Simulation summary

According to r²SCAN+rVV10, CsN2F [C2/m, no. 12] has a principal EFG component Vzz at the F site of 0.96 ×10²¹ V/m² and a (Vxx − Vyy)/Vzz at the F site of 0.27. According to r2SCAN, Ga3Rh2Ba2 [P21/c, no. 14] has an electronic DOS at the Fermi energy of 0.62 per eV per atom. According to r2SCAN, PtRh4Sc5 [P4/mmm, no. 123] (remark: metallic, and in good metals electrons carry most of the heat) has a B/G ratio of 3.07, a longitudinal wave velocity of 5.13 km s⁻¹, a transverse sound velocity of 2.44 km s⁻¹, an average acoustic velocity of 2.75 km s⁻¹, a Debye temperature of 320 K and a κph,min of 0.85 W/(m K). At the r2SCAN level, NiB4 [Cm, no. 8] shows a reflectance (λ = 450 nm) of 35 %, a reflectance (λ = 550 nm) of 35 %, a reflectance (λ = 633 nm) of 35 % and a reflectance (λ = 650 nm) of 36 %.